Calculated properties

1. cubic TiN [Fm-3m], vacancy-mediated Fe diffusion, replacing titanium, with a titanium-site vacancy as its partner: optB86b-vdW on r2SCAN geometries m_Fe, lowest-energy state 2.86 μB
2. amorphous InGaZnO4, In atom (bonded to 5 O; 3.84 Å from the defect) at an O vacancy holding one H (charge -1; as H on metal; the missing O was bonded to 1 In and 2 Ga; nearest metals Ga at 1.5 Å, Zn at 1.6 Å, Zn at 2.3 Å, Ga at 2.5 Å and Ga at 3.0 Å): HSE06 on r2SCAN geometries (remark: such values missed their lab check, which had only other elements; a learned potential made the glass; metals trap two of the electrons, and in HSE06 such forms are almost never as stable as charge +1; the sign means little, as η is near 1) ¹¹⁵In quadrupolar coupling constant C_Q -137 MHz
3. interstitial In impurity in hydrogenated silicon carbonitride dielectric (amorphous SiCN:H, [H] = 39 at.%), total charge +1, sample mean over the set of cells: HSE06 on r2SCAN geometries (remark: not checked against measurements; the glass is a bond-switching model) barrier for 10 Å migration out of its deepest site 0.98 eV
4. CuAu-I Ga0.5Al0.5As, C(Al) defect, alloy with ordered site occupancies: r2SCAN meta-GGA unpaired electron number in the q = +1 state 0.0, unpaired electron number in the q = 0 state 1, unpaired electron number in the q = -1 state 0.0, μ_C in the PAW sphere at defect charge state q = 0 0.14 μB
5. bare (110) face of tungsten, reaction [CH3O3S]* + MoCl5 → Cl* + [CH3O3S]MoCl4* at a full inhibitor layer of methanesulfonic acid (bound by MeSO3H → CH3SO3* + ½ H2; 6.1 per nm²), supercell area 1.48 nm², p_gas = 10 Pa: transition-state theory on r2SCAN+rVV10 (remark: not checked against measurements; each molecule is taken to wait as the bound ion; from a constrained structure, not a true saddle; the adsorbed precursor is ionized, so this holds only at about one per cell; with estimated vibrations) kB T² d ln k/dT for the reaction from the adsorbed state at 400 °C 4.40 eV, log₁₀ of the Arrhenius prefactor for the surface reaction starting from the adsorbed state, in s⁻¹, at 400 °C 11.4, log10 of the surface reaction rate constant relative to the adsorbed state, k in s⁻¹, T = 400 °C -21.6
6. the reaction Ru(acac)2(CO)2* → Ru(acac)2(CO)* + CO* on Ru(0001) precovered with 5.0 H per nm², 1.59 nm² cell, acac: acetylacetonate: harmonic transition-state theory on rev-vdW-DF2 (remark: this method missed its lab check on clean surfaces' barriers; the search may have missed a lower arrangement of the layer; any barrier to entering the layer is left out; may be too fast, as any rise to the separated fragments isn't counted) log₁₀ of the reaction probability per gas-surface collision at 300 °C, without blocking by the layer 0.0
7. beryllium- and silicon-codoped wurtzite AlN, with 4.17% and 4.17% of cation sites occupied, respectively, single-domain, fully relaxed Al44Be2Si2N48 supercell, one special quasi-random structure: r2SCAN+rVV10 (remark: not checked against measurements) stress-form piezoelectric constant (e33) 1.46 C m⁻², stress-form piezoelectric constant (e31) -0.57 C m⁻², stress-form piezoelectric constant (e15) -0.28 C m⁻², substrate-clamped piezoelectric coefficient (e31,f) -0.97 C m⁻²
8. bare (110) face of molybdenum, reaction Hf(NMe2)4 → C8H23HfN4* + H* (by C-H scission; Hf(NMe2)4 = tetrakis(dimethylamido)hafnium) at a full inhibitor layer of 3-hexyne (bound by hexyne → C6H9* + ½ H2; 3.3 per nm²), less one molecule per cell,, supercell area 1.54 nm², p_gas = 10 Pa: transition-state theory on r2SCAN+rVV10 (remark: not checked against measurements; with estimated vibrations) kB T² d ln k/dT for the reaction from the adsorbed state at 250 °C 0.43 eV, log₁₀ of the Arrhenius prefactor for the surface reaction starting from the adsorbed state, in s⁻¹, at 250 °C 9.1, log10 of the surface reaction rate constant relative to the adsorbed state, k in s⁻¹, T = 250 °C 5.0, log kb (base 10, backward reaction, s⁻¹) at 250 °C 3.6, base-10 logarithm of the reactive sticking coefficient, 250 °C -6.7
9. O_i defect in amorphous In-Ga oxide, cation ratio In:Ga = 2:1, site forming a peroxide in charge state 0, one O bonded to Ga (1.86 Å) and In (2.17 Å), the other to two In (2.22 and 2.52 Å): r2SCAN meta-GGA (remark: a learned potential made the glass; not checked against measurements, and a related check on crystals missed; a single hole may be bound too weakly; one site in one model; includes a lasting rearrangement of the glass; a lower form of another sort isn't counted) (0/1−) level's depth below the conduction band minimum 0.25 eV, (0/1−) level relative to the valence band maximum 1.10 eV
10. CH3* on Si-terminated tetragonal WSi2(112), slab cell with a surface area of 1.24 nm²: optB88-vdW//rev-vdW-DF2 (remark: not checked against measurements; the surface itself rearranges) average chemisorption or physisorption energy per adsorbate at 6.4 per nm², negative if bound -2.47 eV, average chemisorption or physisorption energy per adsorbate at 8.0 per nm², negative if bound -2.27 eV, average chemisorption or physisorption energy per adsorbate at 9.6 per nm², negative if bound -2.10 eV
11. HF adsorbed on GaN(10-10), with one OH on each top Ga and one H on each top N, coverage 1.01 per nm², intact: r2SCAN+rVV10 E_def(surface) 0.32 eV, E(adsorbate in adsorbed geometry) − E(relaxed free adsorbate) 0.36 eV, interaction energy of the deformed adsorbate and surface -1.54 eV, E_ads,nl (nonlocal dispersion part of the adsorption energy) -0.09 eV, change in zero-point energy upon adsorption 0.05 eV, largest harmonic wavenumber of the adsorbed species 1894 cm-1
12. perovskite-structured SrTiO3, Cc-phase film, (110) orientation, epitaxially clamped to BaSnO3: HSE06 on r2SCAN+rVV10 geometries (remark: not checked against measurements) calculated VBM–CBM gap 4.05 eV
13. diamond cubic Si [Fd-3m], (B(Si)–Pt(Si)) defect complex, charge +1, atom: Si with 1 Pt at 2.38 Å and 3 Si at 2.38 to 2.39 Å, 2.4 Å from the defect: HSE06 ΔSCF on r2SCAN geometries (remark: such values missed their lab check; one k-point can split like atoms by about 0.3 eV; the frozen core may make Si's shifts 10 to 20% too large) Si 2p core-level shift (CLS) referenced to the ideal bulk crystal 0.74 eV
14. a free-standing (001) film of 6 cation layers cut from monoclinic (P21/c) ZrO2, with 2 HCl taken up on each face per 27 Å² cell: one-shot HSE06 on r2SCAN+rVV10 orbitals and geometries (remark: not checked against measurements; sensitive to the arrangement of H; the k-mesh can miss a band edge) average bulk-based EA of the two surfaces 4.42 eV
15. gaseous SbMe2(SMe)⁻, doublet, anion of: (methanethiolato)dimethylantimony: ωB97X-D3(BJ) Hirshfeld partial charge on antimony -0.03 e, q_Hirshfeld per Me ligand -0.21 e, Hirshfeld charge on the methanethiolato ligand -0.56 e, Hirshfeld atomic spin population of antimony 0.64, Hirshfeld spin population on each methyl ligand 0.05, Hirshfeld spin population on the methanethiolato ligand 0.27
16. free pair of neutral silicon and palladium atoms, lowest electronic state found, classical scattering, repulsive part of the potential, vs. center-of-mass energy: scalar-relativistic PBE0 (remark: not checked against measurements) momentum-transfer cross section at 100 eV 3.60 Å², momentum-transfer cross section at 300 eV 2.27 Å², momentum-transfer cross section at 1000 eV 1.15 Å², momentum-transfer cross section at 3000 eV 0.552 Å²
17. hydrogenated amorphous silicon carbide (SiC:H) with 42% H (modelled as Si40C44H60), one CO2 molecule, at one cell's lowest site, centred 1.94 Å from the nearest atom of the undisturbed glass, closest contact C to H 2.09 Å, at rest: r2SCAN+rVV10 (remark: the glass is a bond-switching model; for the intact gas, which may also react with the glass) rigid-host harmonic ω_max of the guest 2410 cm-1, 2nd highest harmonic eigenfrequency of the guest with the glass immobilised 1360 cm-1, 3rd highest harmonic normal-mode frequency of the gas species with the glass network fixed 610 cm-1, harmonic wavenumber ν̃ of the 4th highest guest mode in a rigid glass matrix 570 cm-1, harmonic wavenumber ν̃ of the 5th highest guest mode in a rigid glass matrix 250 cm-1, harmonic wavenumber ν̃ of the 6th highest guest mode in a rigid glass matrix 190 cm-1
18. β-Si3N4(0001) with 6.0 OH and 6.0 NH per nm², bis(ethylcyclopentadienyl)ruthenium adsorbed on a full inhibitor layer of bis(dimethylamino)dimethylsilane (bound by SiMe2(NMe2)2 + H* → SiC4H12N* + C2H7N; 2.0 per nm²), less one molecule per cell,, 1.50 nm² cell: HSE06-D3(BJ)//r2SCAN+rVV10 (remark: not checked against measurements; the slab has a lower form) adsorption energy for molecular (undissociated) adsorption, negative if favorable -1.22 eV
19. gaseous PtCl3⁻, singlet, anion of: platinum trichloride: ωB97M-V//ωB97X-D3(BJ) singlet–triplet electronic energy gap (ET − ES) 0.39 eV
20. bixbyite In2O3, (Ge(In)–F(i)) defect complex, charge +1, spin 1/2, on the In site with 6 O at a mean 2.18 Å, about C1 symmetry, nucleus: In with 6 O at 2.12 to 2.31 Å, 4.45 Å from the atom with the most spin: DD-PBE0 on HSE06 geometries (remark: a lower, rearranged state exists) ¹¹⁵In nuclear quadrupole coupling constant 177 MHz, net unpaired spin inside the atomic Voronoi polyhedron 0.002 electrons
21. Sb2 cluster on Ta(110), lowest-energy structure found, unreacted with the surface: RPBE (remark: the same calculation in r2SCAN+rVV10 missed its lab check) binding energy per atom relative to isolated adatoms (positive = bound) -0.02 eV, E_detach (one atom to an isolated adatom) -0.04 eV, Eb/n relative to isolated gas-phase atoms (positive = bound) 3.98 eV
22. Si dangling bond (back-bonded to one Ge, one O and one Si) with added H near the interface between HfO2/SiO2 and Si0.5Ge0.5(001) strained to the Si lattice, Si0.5Ge0.5 side, 0.6 Å from interface 1, i.e. the upper (001) face of Si0.5Ge0.5 meeting SiO2: HSE06 hybrid DFT (remark: one site in one model; a lower structure may be missing; includes a wider rearrangement of the stack; this method missed its lab check) binding energy (positive if bound) relative to interstitial H 6.7 Å into the Si0.5Ge0.5 (Fermi level at the VBM of Si0.5Ge0.5) 2.47 eV
23. ZnO(0001) (wurtzite, hydroxylated, 5.6 bridging OH/nm²), surface Zn atom (bonded to 4 O, and to Cl of the adsorbate; 1.0 Å below the adsorbate-free surface's top heavy atom) beside the adsorbed product of the step O-H* + MoO2Cl2 → O-MoO2Cl* + HCl, coverage 0.92 × 10¹⁴ cm⁻²: r2SCAN ΔSCF on r2SCAN+rVV10 geometries (remark: its lab check passed, but had no case like this; the slab has an unscreened polarization field; the slab's own field lowers the top's lines by roughly 0.2 eV against the substrate's; its calibration, in a metal, may not carry over; the product may have lower forms) zinc 2p3/2 ionisation energy referred to the adsorbate-free surface's vacuum level after calibration against a single measured line 1024.45 eV
24. gallium zinc oxide (amorphous, 2 Ga per 1 Zn), Ga atom (neighbours O at 1.82, 1.87, 1.88 and 2.26 Å; H at 1.79 Å; nearest metal Zn at 2.90 Å; 1.76 Å from the defect) at an O vacancy holding one H (charge +1; as H on metal; the missing O was bonded to 3 Ga; nearest metals Ga at 1.8 Å, Ga at 2.0 Å, Ga at 2.3 Å, Zn at 3.2 Å and Ga at 3.3 Å): r2SCAN ΔSCF (remark: not checked against measurements; a learned potential made the glass; without the cell's charged background, about 0.2 eV higher per unit of positive charge) gallium 2p core-level binding energy minus its mean value in the film without defects 0.08 eV